Calculated properties

Within r²SCAN+rVV10//rev-vdW-DF2, TaHCp adsorbed on N-terminated ε-TaN(10-11) (remark: the same calculation in rev-vdW-DF2 missed its lab check) is found to have a formation energy w.r.t. Ta(s) + CH<sub>4</sub>(g) + H<sub>2</sub>(g) of 3.53 eV.
V<sub>C</sub>-V<sub>C</sub> in 4H-silicon carbide (in its lowest form at each charge) was studied in r2SCAN (remark: not checked against measurements), where its relaxation volume of the defect with charge 0 equals -1.7 Å³, its strain derivative of the formation energy in charge state 0 under tensile biaxial strain in the (001) plane equals 94 meV/%, its strain derivative of the defect formation energy for uniaxial stress along [100] (tensile strain positive), charge state 0, minimum over defect orientations equals -96 meV/% and its strain sensitivity of the defect formation energy under [100] uniaxial tensile stress, signed maximum over orientations (q = 0) equals 181 meV/%.
The reaction SiH3* → SiH* + H2(g) (elimination from an adsorbed fragment; the group's H leaves with one of its own H atoms) at the two atoms of one dimer (Ge-SiH3 and Ge-H) on Ge(001)-(2×1):H surface, apart from the reacting sites (2.56 nm² cell) was studied in transition-state theory on HSE06-D3(BJ)//r²SCAN+rVV10 (remark: not checked against measurements), where its log10 k (k in s⁻¹) at 300 °C equals -5.1, its log10 k (k in s⁻¹) at 400 °C equals -2.4 and its log10 k (k in s⁻¹) at 500 °C equals -0.3.
Within HISS, interstitial oxygen near the interface of SiO<sub>2</sub> on Si<sub>3</sub>N<sub>4</sub> (2.9 Å into the amorphous Si3N4 from interface 1, bonded to 2 Si at charge +1, bonded to 2 Si at charge -2, Fermi level at the VBM of amorphous Si3N4, against O2 molecules) (remark: one site in one model; includes a wider rearrangement of the stack; not converged with the cell's size; not checked against measurements) is found to have a ΔE<sub>f</sub>, charge state -1 of 0.12 eV.
a pair of neutral Ru and Pb atoms in vacuum (lowest electronic state found, relative to the separate atoms) was studied in scalar-relativistic r²SCAN (remark: not checked against measurements), where its pair interaction energy at an interatomic distance of 0.9 Å equals 473.5 eV and its pair interaction energy at an interatomic distance of 1 Å equals 300.7 eV.
Within PBE0-D3(BJ)//ωB97X-D3(BJ), the gas-phase dissociative electron attachment e⁻ + (SiMeCl2)2 → CH3SiCl2SiCl2⁻ + CH3 (parent molecule: 1,1,2,2-tetrachloro-1,2-dimethyldisilane) (remark: not checked against measurements) is found to have an E<sub>th</sub> (thermochemical, 0 K) of 0.96 eV.
Within transition-state theory on optB88-vdW//r²SCAN+rVV10, the reaction [C3H7O]* + Hf(NMe2)4 → NMe2* + [C3H7O]Hf(NMe2)3 (Hf(NMe2)4 = tetrakis(dimethylamido)hafnium) at a full inhibitor layer of isopropanol (bound by iPrOH → C3H7O* + ½ H2; 3.8 per nm²), less one molecule per cell, on bare Ru(0001) (1.57 nm² cell, gas at 10 Pa) (remark: not checked against measurements; from a constrained structure, not a true saddle; the top may be a constrained point on the way into the layer; with estimated vibrations) is found to have a log10 k<sub>fwd</sub> (k<sub>fwd</sub> in s⁻¹, adsorbed reactant) at 250 °C of 10.3.
tetragonal (P42/nmc) HfO2 with Ni on 3.12% of the cation sites and compensating vacancies on 1.56% of the O sites (stress-free, one quasi-random Hf31NiO63 cell) was studied in HSE06 (remark: not checked against measurements; the tetragonal cell is distorted, and is tetragonal only on average), where its pseudocubic lattice parameter, shortest axis equals 5.071 Å, its intermediate pseudocubic lattice constant equals 5.073 Å and its maximum pseudocubic lattice parameter equals 5.177 Å.
Within ωB97M-V/SMD//B3LYP-D4, the aqueous reaction HCl + Sb(OH)2(OSb(OH)2) → SbCl(OH)2 + Sb(OH)3 (undissociated molecules at 1 mol/L in pure water, no explicit solvent) (remark: checked against only a few measurements) is found to have a Gibbs free energy change for the reaction at 25 °C of -50.6 kJ/mol and an electronic energy difference ΔE<sub>el</sub> (products minus reactants) of -35.3 kJ/mol.
Substitutional Y on the Al sublattice paired with a single Al vacancy in Al<sub>2</sub>Y (space group Fd-3m, no. 227) was studied in PBEsol (remark: not checked against measurements), where its E<sub>b</sub> (Al vacancy and Y on Al's site, isolated defects minus complex) equals 0.52 eV.
The reaction Si(nBu)(OH)3 → C4H11O3Si* + H* (by O-H scission; Si(nBu)(OH)3 = butyltrihydroxysilane) on clean tungsten (110) surface (1.13 nm² cell) was studied in rev-vdW-DF2//r²SCAN+rVV10 (remark: not checked against measurements), where its energy change from isolated reactants to adsorbed products, surface annealed equals -3.02 eV.
Within r2SCAN, S solute at the Σ5(210)[001] STGB in fcc Cu (substituting for Cu 0.6 Å from the boundary plane, one solute atom per 0.86 nm²) (remark: this method missed its lab check; the solute relaxes over 1 Å off that site) is found to have an E<sub>seg</sub> relative to a substitutional site in bulk Cu (negative if bound) of -0.49 eV.